Simulation summary

| crystal | space group | case | functional | remark | substitutional energy [eV] |
|---|---|---|---|---|---|
| Ba2CoAgN | P4/mmm | Fe_Co, 1 in 6 | DFT (r2SCAN) | doubtful: the cells may differ in a second way, such as a distortion that only some of them made, so their differences needn't come from the stated change | -1.13 |
| Cd3Hg2Te5 | Cm | Cl_Te (next to 4 Cd), 1 in 15 | r²SCAN+D4+SOC | doubtful: it includes the strain energy of another functional's geometry | 0.15 |
| NaLiCO3 | P-62m | N_O (5-fold site), 1 in 18 | DFT (PBEsol) | - | 4.42 |
| InGaSTe | P-6m2 | As_Te, 1 in 8 | r²SCAN+D3(BJ) | - | 0.74 |
| 4Hb-TaS2 | - | Sb_Ta (site 1 of 2), 1 in 12 | MS-PBEl | doubtful: it includes the strain energy of another functional's geometry | 3.97 |
| Mg2VNi9 | P4/mmm | Ta substituting for V, 1 in 4 | DFT (r2SCAN) | - | -0.44 |
| Ta3Nb2C2N3 | P3m1 | Hf_Ta (site 1 of 3), 1 in 12 | SOGGA11 | - | 0.27 |
| Ti2NbIn | Fm-3m | Pb_In, 1 in 8 | DFT (PBEsol) | - | 0.27 |
| Rb2FeSe2O6 | R-3m | Cu_Fe, 1 in 4 | DFT (r2SCAN) | - | 1.10 |
| ζ′-Au5Sn | - | Lu_Au (next to 10 Au and 2 Sn), 1 in 20 | WC | doubtful: it includes the strain energy of another functional's geometry | -2.15 |
| stannite Cu2HgSnSe4 | I-42m | Ta substituting for Sn, 1 in 4 | MACE-MPA-0 (machine-learned potential) | - | -0.15 |
| Ag2HPO4 | P3_112 | Pb_Ag (5-fold site), 1 in 6 | MACE-MPA-0 (machine-learned potential) | - | -1.17 |
| Ti2InN MAX phase | - | Zr_Ti, 1 in 16 | hybrid DFT (HSE06) | - | 0.24 |
| Y3AlO | Pm-3m | Ta substituting for Y, 1 in 24 | DFT (r2SCAN) | doubtful | 2.37 |
| GeSi7 | P-4m2 | Sn_Ge, 1 in 4 | DFT (PBEsol) | - | 0.55 |
| TiNb2Ga4 | I4/mmm | W_Ti, 1 in 4 | DFT (r2SCAN) | - | 2.68 |